Computed values

PW91 gives ordered Na0.5Li0.5H in P4/mmm (remark: doubtful: it includes the strain energy of another functional's geometry) an energy of mixing ΔE_mix (reference states: NaH and LiH, both in space group Fm-3m) of 65.70 meV atom⁻¹.